Simulation summary

## polar Pca2₁ phase of ZrO$_2$ with 18.8 cat.% Er and compensating vacancies on 4.69% of O sites, σ = 0, single SQS configuration, Zr$_{26}$Er$_6$O$_{61}$
r²SCAN results
remark: not checked against measurements; the polar phase is strongly distorted; a more distorted form of the stress-free polar phase is lower
lattice constant a: 5.255 Å
lattice constant b: 5.134 Å
lattice constant c: 5.171 Å

## O vacancy capturing one H in amorphous In-Zn-O (In:Zn = 5:1), site-averaged value
DD-PBE0 + transition-state theory with r2SCAN prefactors results
remark: a learned potential made the glass; not checked against measurements; in r2SCAN it would probably ionise first at some sites
log10 of the lowest-barrier hop's rate per second (charge +1, from H on metal to a hydroxyl, at 100 °C): -1.4
log10 of the lowest-barrier hop's rate per second (charge +1, from H on metal to a hydroxyl, at 250 °C): 2.8
log10 of the lowest-barrier hop's rate per second (charge +1, from H on metal to a hydroxyl, at 400 °C): 5.1

## a free-standing (111) film of 5 cation layers cut from monoclinic (P21/c) HfO2, with 4 H2O taken up on each face per 49 Å² cell
LDA on r2SCAN+rVV10 geometries results
remark: not checked against measurements
energy relative to the bulk monoclinic (P21/c) phase and free H2O at 0 K: -161.8 meV per cation

## H/Si(100)-(2×1) at 1 ML coverage (one H on each dimerized Si), band of the antisymmetric Si-Cl stretch of Cl bonded to Si (2 modes per cell) at the reacting site after the step Si-H* + SiCl4 → Si-SiCl3* + HCl, cell covering 1.2 square nanometres
rev-vdW-DF2 results
remark: the product may have lower forms
harmonic wavenumber (intensity-weighted mean): 544 cm-1

## gaseous ZrCpH2, name: (cyclopentadienyl)dihydridozirconium
binary-encounter-Bethe (BEB) theory on Hartree-Fock orbitals with an ωB97M-V threshold results
remark: not checked against measurements; Hartree-Fock's electronic state may differ from DFT's
total electron-impact ionization cross section at 8 eV: 0.258 Å²
total electron-impact ionization cross section at 10 eV: 0.712 Å²
total electron-impact ionization cross section at 12 eV: 2.08 Å²
total electron-impact ionization cross section at 15 eV: 4.15 Å²
total electron-impact ionization cross section at 20 eV: 7.70 Å²
total electron-impact ionization cross section at 30 eV: 12.4 Å²

## Mn at the Σ3 (111)[1$\bar{1}$0] STGB of Mo (bcc), solute in place of Mo, solute density per area 2.91 nm⁻²
LDA + Landauer transport results
remark: the same calculation in r2SCAN missed its lab check on pure metals' clean boundaries; what a magnetic solute adds depends strongly on the functional; the functionals differ on the solute's moment; may not be converged; its magnetic state is unsure
specific resistance of one spin channel alone (spin up): 1.62 fΩ m²
specific resistance of one spin channel alone (spin down): 1.62 fΩ m²

## removal of one oxygen atom from an isolated CoOCl molecule to leave CoCl
PBE0-D3(BJ)//ωB97X-D3(BJ) results
remark: not checked against measurements
bond dissociation energy at 0 K: 4.15 eV

## bare Cu(111) surface, C atom (bonded to F and 2 C, and to Cu of the surface; one of 2 alike) of intact adsorbed hexafluorobutadiene, surface coverage 1.14 nm⁻²
r2SCAN on r2SCAN+rVV10 geometries results
Bader charge of C (ground state): 0.57 e
Bader charge of C (with the core hole, counting its charge): -0.53 e
adsorbate's gain of Bader electrons with the core hole (which overstates the charge transfer): 0.78

## hydroxylated α-Al$_2$O$_3$(1$\bar{1}$02) (4.1 terminal OH/nm², 4.1 bridging OH/nm²), surface O atom (bonded to 4 Al; 3.5 Å below the surface's top heavy atom; O-Al 1.83 to 2.13 Å; one of 5 alike)
PBEsol ΔSCF on r2SCAN+rVV10 geometries results
core-level O 1s binding energy (from the vacuum level, calibrated to one measured line): 535.61 eV
core-level O 1s binding-energy shift (relative to the substrate's own line): -0.26 eV

## the gas-phase reaction Cu2(Me-amd)2 → 2 Cu(Me-amd), Me-amd: N,N'-dimethylacetamidinate
RPBE//PBE0-D3(BJ) results
remark: not checked against measurements
dissociation enthalpy at 298 K: 363.5 kJ/mol

## a free-standing (011) film of 8 cation layers cut from polar orthorhombic (Pca21) Hf0.5Zr0.5O2, polar axis c, Hf and Zr in alternate planes, with 5 H2O taken up on each face per 37 Å² cell
PBEsol on r2SCAN+rVV10 geometries results
remark: the same calculation in r2SCAN+rVV10 missed its lab check; includes the effect of the field from its faces' net charge; rough, as the bare film leaves this phase
energy change from the bare film (per H2O taken up, negative if favorable): -0.949 eV

## a Si dangling bond (backed by three Si) near the interface of Hf0.5Zr0.5O2/SiO2 on Si(001), 0.6 Å into the Si from interface 1, the upper (001) face of Si against SiO2
HSE06 results
remark: one site in one model; this method failed its lab check
vertical level above valence band of Si (charge 0 to -1): 1.11 eV
relaxation energy after the vertical transition (charge 0 to -1): 0.29 eV
vertical level above valence band of Si (charge -1 to 0): 0.41 eV
relaxation energy after the vertical transition (charge -1 to 0): 0.40 eV
mass-weighted displacement ΔQ between the charge states (0/-1): 2.9 amu^½ Å

## HfO$_2$/Ge(001) interface, O atom (bonded to 1 Ge at 1.73 Å and 1 Hf at 2.14 Å with an angle of 135°; 1.2 Å into the amorphous HfO2 from the interface) in a stack
HSE06 results
remark: one small model of the interface
intrinsic-atomic-orbital (IAO) charge of O (ground state): -0.82 e

## gaseous ZnMeCl⁻, doublet, anion of: chloro(methyl)zinc
ωB97X-D3(BJ) results
zero-point energy: 0.949 eV
lowest harmonic wavenumber: 47 cm-1
highest harmonic wavenumber: 3112 cm-1

## amorphous Ga-Zn oxide (Ga:Zn = 1:2), Ga atom (with a share of the trapped electrons; neighbours O at 1.82, 1.89 and 1.89 Å; nearest metal Ga at 2.52 Å; 1.57 Å from the defect) at an O vacancy (charge 0; the missing O was bonded to 2 Ga and 1 Zn; nearest metals Ga at 1.5 Å, Ga at 1.6 Å, Zn at 2.0 Å, Zn at 2.7 Å and Zn at 3.6 Å)
r²SCAN results
remark: not checked against measurements; a learned potential made the glass; with the core hole its sign may differ
initial-state Ga 1s binding-energy shift (relative to its element's mean in the defect-free film): 0.12 eV
initial-state Ga 1s binding-energy shift (relative to the same atom without the defect): 0.36 eV

## gaseous Al(CF3)⁺, doublet, cation of: (trifluoromethyl)aluminium
ωB97X-D3(BJ) results
Al-C distance: 2.309 Å

## the gas-phase dissociative electron attachment e⁻ + SiHBrI → SiHBr + I⁻
ωB97M-V//ωB97X-D3(BJ) results
remark: not checked against measurements
thermochemical threshold energy at 0 K: -1.22 eV

## SiO$_2$ on the polar planes of SiC (4H polytype), C atom (bonded to 1 C at 1.37 Å and 2 Si at 1.79 to 1.80 Å; bonded to the added C; 3.3 Å into the 4H-SiC from the interface at the Si face (0001) of 4H-SiC) at interstitial C (charge 0; spin moment 2 μB; 4.2 Å into the 4H-SiC from the interface at the Si face (0001) of 4H-SiC) in a stack
r2SCAN ΔSCF on HSE06 geometries results
remark: atoms' shifts narrowly missed their lab check; one small model of the interface; the mean of any spin-split line
core-level C 1s binding-energy shift (relative to the mean line inside the 4H-SiC without the defect): -0.28 eV

## a shorted capacitor of wurtzite Al0.67Sc0.33N (0001) between Al(111) electrodes, 8 cation planes thick, ordered alloy with zigzag chains of the rarer cation, fcc Al strained to fit the film, abrupt single-domain model, with 2/3 N added for each outermost cation at its top interface, polarized away from the top interface, planes counted from the interface that the polarization points away from
r2SCAN+rVV10 results
remark: not checked against measurements; an electrode reconstructed
density of states at the Fermi level in cation plane 1: 0.0045 per eV per cation
density of states at the Fermi level in cation plane 2: 0.00060 per eV per cation
density of states at the Fermi level in cation plane 3: 7.4e-05 per eV per cation
density of states at the Fermi level in cation plane 4: 3.2e-05 per eV per cation
density of states at the Fermi level in cation plane 5: 0.00013 per eV per cation
density of states at the Fermi level in cation plane 6: 0.00074 per eV per cation

## surface reaction Al(CH$_3$)$_2$ClF(ads) + RhF$_5$(ads) → Rh(CH$_3$)F$_5$(ads) + Al(CH$_3$)ClF(ads) on Al/Rh-terminated RhAl(110)
optB88-vdW//rev-vdW-DF2 results
remark: the same calculation in rev-vdW-DF2 missed its lab check; only an estimate, as no saddle converged; further bonds break past the saddle; the top lies below the separated reactants or products
activation barrier from the separately adsorbed reactants: 0.92 eV

## bare Ru(0001), reaction RuO4 → RuO3* + O* at a full inhibitor layer of pivalic acid (bound by tBuCOOH → C5H9O2* + ½ H2; 3.8 per nm²), less one molecule per cell,, 1.57 nm² cell, gas at 10 Pa
transition-state theory on optB88-vdW//r2SCAN+rVV10 results
remark: not checked against measurements; an unconfirmed saddle; other bonds change too; with estimated vibrations
log10 of the net rate per site in s⁻¹, ignoring competing reactions (150 °C): 4.3
log10 of the net rate per site in s⁻¹, ignoring competing reactions (250 °C): 4.3
log10 of the net rate per site in s⁻¹, ignoring competing reactions (350 °C): 4.2

## InGaZnO$_4$ (amorphous, quench rate = 3 K/ps), Ga atom (bonded to 4 O; 3.85 Å from the defect) at an O vacancy (charge +2; the missing O was bonded to 1 In, 1 Ga and 2 Zn; nearest metals Zn at 2.1 Å, Zn at 2.3 Å, In at 2.5 Å, Zn at 3.0 Å and Ga at 3.1 Å)
HSE06 on r2SCAN geometries results
remark: such values missed their lab check; a learned potential made the glass; includes a lasting rearrangement of the glass
quadrupole coupling C_Q of ⁷¹Ga: 7.7 MHz

## vitreous GeO$_2$, reaction Ge-O + HF → Ge-F + H-O of one molecule with one Ge-O bond, at one 1.76 Å bond picked as typical, with the attacked Ge bonded to O at 1.74, O at 1.76, O at 1.76 and O at 1.77 Å, and the leaving O to 2 Ge at an angle of 126° to the bond
r2SCAN+rVV10 results
remark: a learned potential made the glass; the attacked bond doesn't fully break
computed gap of the cell at Γ (at the transition state): 3.63 eV
computed gap of the cell at Γ (in the product): 3.57 eV

## intermediate of the gas-phase silylation Pt(MeCp)(CH3)3 + SiH2Cl2 → Pt(SiHCl2)(MeCp)(CH3)2 + CH4, singlet state, reacting bonds present: old Pt–C and new Pt–Si only
ωB97X-D3(BJ) results
entropy at 298 K and 1 bar relative to the separated reactants: -193.7 J/(mol K)
Pt-H distance (additional bond between the two reactants): 1.54 Å
Pt-H Mayer bond order (additional bond between the two reactants): 0.74
C-Si distance (additional bond between the two reactants): 2.13 Å
C-Si Mayer bond order (additional bond between the two reactants): 0.66
total Hirshfeld charge on the first reactant's atoms: 0.09 e

## vacant O site in amorphous In–Ga oxide (In:Ga = 1:1), mean over 8 sampled sites, local environment of O: 1 In + 2 Ga
HSE06 results
remark: a learned potential made the glass; not checked against measurements
lowest single-hop barrier (charge +2, the vacancy moves): 0.82 eV

## C$_2$H$_6$* → 2 CH$_3$* on Rh(211)
optB88-vdW//rev-vdW-DF2 results
remark: the same calculation in rev-vdW-DF2 missed its lab check
activation barrier from the adsorbed reactant: 1.48 eV
energy of the transition state relative to the gas-phase reactant: 1.06 eV

## pair of neutral Sr and La atoms in vacuum, head-on approach along the lowest potential curve found, at the stated c.m. energy
scalar-relativistic ωB97M-V results
remark: not checked against measurements
distance of closest approach (at 1000 eV): 0.703 Å
distance of closest approach (at 3000 eV): 0.4997 Å

## the reaction Al(Me-amd)(CH3)2* → Al(CH3)2* + Me-amd* on Al/Co-terminated CoAl(110), Me-amd: N,N'-dimethylacetamidinate
r2SCAN+rVV10//rev-vdW-DF2 results
remark: the same calculation in rev-vdW-DF2 missed its lab check; a bond is so stretched that an adsorbate may be little more than its pieces; the barrier may be far too high, as the path may not begin at the reactant's lowest pose; the slab's lower magnetic state isn't used
activation barrier from the adsorbed reactant: 0.51 eV

## bare Co(0001) surface, C atom (in C2H5; bonded to 2 H and C, and to 3 Co of the surface) of reacted AlEt3 (split into C4H10Al (on Co) and C2H5 (on Co)), surface coverage 1.19 nm⁻²
r2SCAN+rVV10 results
remark: other products may be lower
bond length C-H: 1.11 Å
bond length C-C: 1.53 Å
shortest bond length C-Co (to the surface): 2.16 Å
longest bond length C-Co (to the surface): 2.19 Å
height above the adsorbate-free surface's top heavy atom: 1.7 Å

## zinc blende BP (F$\bar{4}$3m), hydrogen-on-phosphorus substitution (HP), 1 x 10^20 uncharged defects per cm³, hydrogen relaxed away from the ideal site
HSE06 (partly with r2SCAN force constants) + T-matrix and Boltzmann transport results
remark: the same calculation in r2SCAN missed its lab check; from a small supercell, whose images affect the defect strongly
mean phonon-defect scattering rate from the mass change alone (1.5 THz): 0.030 ns⁻¹
mean phonon-defect scattering rate from the mass change alone (2 THz): 0.093 ns⁻¹
mean phonon-defect scattering rate from the mass change alone (3 THz): 0.45 ns⁻¹
mean phonon-defect scattering rate from the mass change alone (4 THz): 1.4 ns⁻¹
mean phonon-defect scattering rate from the mass change alone (6 THz): 6.6 ns⁻¹
mean phonon-defect scattering rate from the mass change alone (8 THz): 26 ns⁻¹

## breaking of the Mo-O bond in a cluster model of MoO$_3$, MoO$_2$(OH)-OMoO$_2$OH, by aqueous H$_2$O$_2$ along a pathway that preserves the latter's O-O bond, extra explicit waters: 3, etchant: 1 M, path: new group binds to the metal first
PBE0-D3(BJ)/SMD//B3LYP-D4 results
remark: this method missed its lab check; includes the metal's uptake of water; the metal may hold too few waters; forms with a further bridge, which can be much lower, were left out
Gibbs energy of the reactant complex relative to the separated reactants (25 °C): -9.8 kJ/mol
Gibbs energy of the first intermediate relative to the separated reactants (with the bond whole and a new group other than water on the metal, 25 °C): 15.7 kJ/mol
Gibbs energy of the second intermediate relative to the separated reactants (with the bond whole and a new group other than water on the metal, 25 °C): 17.2 kJ/mol
Gibbs energy of the third transition state relative to the separated reactants (Mo-O breaks, 25 °C): 36.1 kJ/mol
Gibbs energy of the product complex relative to the separated reactants (25 °C): 7.4 kJ/mol

## gaseous Te(tBu)⁺, cation of: (tert-butyl)tellurium
ωB97M-V//ωB97X-D3(BJ) results
ground-state spin multiplicity: 3